Simulation summary

We ran LDA on a neutral Ru-site vacancy (VRu) in Ru2NiB2 (P4/mbm, tetragonal) (40-atom supercell, referenced to the pure elements) (remark: doubtful: it includes the strain energy of another functional's geometry) and found that its formation energy is 1.86 eV.
When a neutral S-on-Rh antisite (SRh) in PdRh2S4 (I4_1/amd, tetragonal) (28-atom supercell, referenced to the pure elements) is calculated with PET-MAD-S 1.6 (machine-learned potential), the formation energy is 2.72 eV.
We ran PET-MAD-S 1.6 (machine-learned potential) on a neutral Te-on-Sc antisite (TeSc) in scandium monotelluride (P4/nmm, tetragonal) (Sc-rich case, periodic cell with 32 atoms) and found that its formation energy is 4.08 eV.
When a neutral Ga-site vacancy (VGa) (site 7 of 7) in Ga7AlAs7Sb (R3m, rhombohedral) (48-atom supercell, referenced to the pure elements) is calculated with PBEsol, the formation energy is 3.00 eV.
When a neutral Al-on-Ag antisite (AlAg) (site 1 of 2) in Ag4Al3 (R3, rhombohedral) (Ag-rich case, periodic cell with 28 atoms) is calculated with HSE06 (remark: doubtful: it includes the strain energy of another functional's geometry), the formation energy is 0.31 eV.
When a neutral C interstitial defect (C_i) in HfPd14Al (P4/mmm, tetragonal) (32-atom supercell, referenced to the pure elements) is calculated with r²SCAN+SOC (remark: doubtful: it includes the strain energy of another functional's geometry), the formation energy is 0.71 eV.
We ran r²SCAN on a neutral Se vacancy in FeTeSe (P2/m) (24-atom cell, from the pure elements) (remark: doubtful) and found that its formation energy is 2.14 eV.
We ran OFR2 on a neutral Al-site vacancy (VAl) in ordered Sc1.5Al0.5N (P6_3/mmc, hexagonal) (48-atom supercell, referenced to the pure elements) (remark: doubtful: it includes the strain energy of another functional's geometry) and found that its formation energy is 2.15 eV.